Computed values

The band of the twist of SiH2 bonded to two Si (mixed with the rock of SiH3 bonded to Si; one mode per cell) at the reacting site after the step Si2H6(g) → Si2H5* + H* (at an adatom and the nearest rest atom (bare Si and bare Si)) on clean Si(111)-2×2 with adatoms (A_cell = 1.5 nm²) was studied in rev-vdW-DF2 (remark: not checked against measurements; the product may have lower forms), where its out-of-plane IR intensity per cell equals 3.4 km/mol.